Computed values

Calculations on klockmannite CuSe [P6_3/mmc] ((0001) biaxial strain, ε = +2%) with GGA-PBEsol yield an out-of-plane strain ε_⊥ for the (0001) orientation of -0.826 %. Calculations on In3Al2As2Sb3 [R3m] with GGA-PBE yield a ΔH_f of -0.16 eV per atom. With r²SCAN, we obtain for pyrite-type PtP2 [Pa-3] ((001) biaxial strain, ε = -1.5%) an orientationally averaged effective hole mass (harmonic average) of 0.232 m0, an E_strain of 11.22 meV atom⁻¹ and an average in-plane stress (tensile positive) of -7.802 GPa. With SevenNet-l3i5 (machine-learned potential), we obtain for W2ZnAl [P4/mmm] a Voigt–Reuss–Hill shear modulus of 42.73 GPa, a Hill-averaged Young's modulus of 119.9 GPa, an elastic stiffness constant C11 of 325.2 GPa, an elastic stiffness constant C12 of 165.3 GPa, an elastic stiffness constant C13 of 166.1 GPa and an elastic stiffness constant C33 of 231.8 GPa.